Calculated properties

* TiBe [Pm-3m], r2SCAN structure: PBEsol vF (Fermi-surface average) 3.43 ×10⁵ m/s
* amorphous HfO2 with 6.7 OH per nm², carrying the product of O-H* + MoO2Cl2 → O-MoO2Cl* + HCl, H2 adsorbed, 1.19 nm² surface unit cell, gas-phase pressure of 10 Pa: transition-state theory on HSE06-D3(BJ)//r2SCAN+rVV10 (remark: not checked against measurements; one patch of a glass that a learned potential made) log10(equilibrium coverage) of the molecularly adsorbed species at 250 °C, as a fraction of sites and with reactions neglected -7.1
* alpha-quartz SiO2 [P3_221, #154], Pd_Si, net magnetization 1 μB (q = -1), 0 μB (q = -2), metastable geometry for q = -1: DD-r2SCAN (remark: other motions may carry the capture; a lower state was found; such barriers missed their lab check, and real ones can be far lower) non-radiative electron-capture barrier by Marcus theory, starting from charge state -1 1.46 eV
* amorphous InGaZnO_x (In/Ga/Zn molar ratio 2/1/2), O atom (neighbours Ga at 1.85 Å (which has 3 O), Zn at 2.13 Å (5 O), Zn at 2.14 Å (5 O), In at 2.26 Å (5 O); 2.87 Å from the defect) at an O vacancy (charge +1; the missing O was bonded to 2 In, 1 Ga and 1 Zn; nearest metals Ga at 1.8 Å, Zn at 1.9 Å, In at 2.7 Å, In at 2.7 Å and Zn at 3.3 Å): r2SCAN (remark: not checked against measurements; a learned potential made the glass; this form is never the stable one in HSE06) ¹⁷O isotropic hfcc -30.9 MHz, principal ¹⁷O hyperfine coupling constant of smallest magnitude -22.1 MHz, principal ¹⁷O HFCC (middle in magnitude) -22.4 MHz, ¹⁷O HFC tensor principal value of greatest magnitude -48.3 MHz
* cubic AlAs, H_i, 1×10²⁰ cm⁻³ of defects in the -1 charge state, neglecting phonon-carrier scattering: PBEsol (partly with r2SCAN force constants) + T-matrix and Boltzmann transport (remark: the same calculation in r2SCAN missed its lab check on dopants that give free carriers; the defect's scattering is probably a little low) κph at room temperature for a 20 nm phonon-boundary scattering length 6.08 W/mK, κph at room temperature for a 100 nm phonon-boundary scattering length 12.1 W/mK, κph at room temperature for a 1000 nm phonon-boundary scattering length 21.2 W/mK
* alpha-GaN, Ru_Ga, 1×10²⁰ cm⁻³ of defects in the +1 charge state, neglecting phonon-carrier scattering: PBEsol (partly with r2SCAN force constants) + T-matrix and Boltzmann transport (remark: the same calculation in r2SCAN missed its lab check on dopants that give free carriers; the defect's scattering is probably a little low; from a small supercell, whose images affect the defect strongly) ⟨τph-def⁻¹⟩ at 1 THz 0.038 ns⁻¹, ⟨τph-def⁻¹⟩ at 1.5 THz 0.25 ns⁻¹, ⟨τph-def⁻¹⟩ at 2 THz 1.2 ns⁻¹, ⟨τph-def⁻¹⟩ at 3 THz 57 ns⁻¹, ⟨τph-def⁻¹⟩ at 4 THz 61 ns⁻¹, ⟨τph-def⁻¹⟩ at 6 THz 37 ns⁻¹
* amorphous In-Zn oxide (In:Zn = 5:1), In atom (bonded to 6 O at 2.04 to 2.39 Å), defect-free, quenched sample 1: LAK on r2SCAN geometries (remark: such values missed their lab check, which had only other elements; a learned potential made the glass; the sign means little, as η is near 1) QCC C_Q for In-115 -227 MHz
* gas-phase reaction SiMe3(acac) → SiMe3 + acac, acac: acetylacetonato: r2SCAN-D4//PBE0-D3(BJ) (remark: not checked against measurements) BDE_298 383.2 kJ/mol
* cubic NiZnSb [F-43m, #216]: r2SCAN (remark: not checked against measurements) Ni s contribution to the projected density of states at the Fermi level 2 %, Ni p-orbital share of the PDOS at EF 7 %, PDOS_Ni-d(EF)/ΣPDOS(EF) 35 %, Zn s contribution to the projected density of states at the Fermi level 3 %, Zn p-orbital share of the PDOS at EF 6 %, PDOS_Zn-d(EF)/ΣPDOS(EF) 1 %
* W(110) (clean surface), reaction Si(nPr)Cl3 → SiC3H7Cl* + Cl* + Cl* (in which further bonds part too; Si(nPr)Cl3 = trichloro(propyl)silane), 1.13 nm² surface unit cell, gas-phase pressure of 10 Pa: transition-state theory on optB88-vdW//r2SCAN+rVV10 (remark: r2SCAN+rVV10 missed its lab check on sticking probabilities; a lower path may exist; other bonds change too) log10 of the net rate per site in s⁻¹ at 150 °C, ignoring competing reactions 3.5, log10 of the net rate per site in s⁻¹ at 250 °C, ignoring competing reactions 2.7, log10 of the net rate per site in s⁻¹ at 350 °C, ignoring competing reactions 2.1, log10 of the net rate per site in s⁻¹ at 450 °C, ignoring competing reactions 1.7
* reaction of [Zn(H2O)6]²⁺ with CH3O3S⁻ in water to give [Zn(CH3O3S)(H2O)5]⁺ and H2O, ligand, in any protonation state: methanesulfonate: PBE0-D3(BJ)/SMD//B3LYP-D4 with no outer waters (remark: the same calculation in ωB97M-V/SMD missed its lab check; the method's mean absolute error on like measurements is 8.8 log units) log10 of the association constant at 25 °C 1.8
* amorphous InGaZnO4 (cooled at 270 K/ps), O atom (bonded to 2 In and 2 Zn; 2.88 Å from the defect) at an O vacancy (charge 0; the missing O was bonded to 1 In, 1 Ga and 2 Zn; nearest metals Zn at 1.8 Å, Ga at 1.9 Å, In at 2.0 Å, Zn at 2.5 Å and Zn at 3.7 Å): LAK on r2SCAN geometries (remark: such values missed their lab check; a learned potential made the glass) C_Q(¹⁷O) 1.74 MHz
* InF3(01-12), ligand transfer F* + SiHCl(CH3)2 → Cl* + SiHF(CH3)2, which hands Cl to a top In atom (originally bonded to 6 F), 1.17 nm² cell: RPBE//r2SCAN+rVV10 (remark: r2SCAN+rVV10 missed its lab check on barriers) activation energy from the adsorbed state 0.29 eV, ΔETS (relative to the separated reactants) 0.57 eV, reverse barrier from the adsorbed products 0.90 eV, overall barrier height with desorption, max(Ej − Ei) for state j after state i 0.57 eV
* MoO2(NH)Cl2_ads → MoO2Cl2_ads + NH_ads on Mo2N(001) (β phase, Mo/N surface termination): r2SCAN+rVV10//rev-vdW-DF2 (remark: the same calculation in rev-vdW-DF2 missed its lab check) activation energy (Ea) relative to the adsorbed reactant state 1.38 eV
* the Σ43 (556)[1-10] symmetric tilt grain boundary in bcc Nb: r2SCAN (remark: a lower structure may exist) shortest niobium-niobium distance 2.49 Å
* cubic Cu [Fm-3m, #225], kink on the close-packed B-type step (triangular microfacet) on the (111) surface, unreconstructed, from vicinal (17 19 9), kink spacing 11.4 Å, terrace width 7.3 Å, averaged over Cu atoms with coordination number 9 (cutoff 3.03 Å): PBEsol outward relaxation perpendicular to the vicinal surface relative to the bulk-terminated position -0.01 Å, average bond length change relative to bulk -0.7 %, centroid of the occupied d-projected DOS with respect to EF -2.58 eV